First-principles data

aqueous cleavage of the Ge-Ge bond of Ge(OGeH$_{3}$)(GeH$_{3}$)$_{2}$-GeH$_{3}$ (a cluster model of germanium under its native oxide) by HF$_{2}$⁻, 3 additional explicit H₂O, etchant at 1 mol L⁻¹, alternative pathway (associative) rather than the lowest found / r2SCAN-D4/SMD//B3LYP-D4 (remark: this method missed its lab check; rough, as a constrained structure stands in for a saddle; ωB97M-V's barriers for Ge and SiGe are far above those from measured etch rates) / Gibbs energy barrier at 25 °C (largest rise from the reactants or any minimum reached first): 127.4 kJ/mol
adsorbate-free In$_{2}$O$_{3}$(111) in the bixbyite structure, surface In atom (bonded to 5 O, and to Cl of the adsorbate; 0.8 Å below the adsorbate-free surface's top heavy atom; one of 2 alike) beside reacted SiH2Cl2 (split into ClH2Si (on O) and Cl (on In)), coverage 0.56 × 10¹⁴ cm⁻² / r2SCAN ΔSCF on r2SCAN+rVV10 geometries (remark: its lab check passed, but had no case like this; other products may be lower) / core-level In 3d5/2 binding-energy shift (relative to the substrate's own line): -0.03 eV / initial-state part of the In 3d5/2 shift (relative to the substrate's own line): -0.14 eV / final-state (screening) part of the In 3d5/2 shift (relative to the substrate's own line): 0.11 eV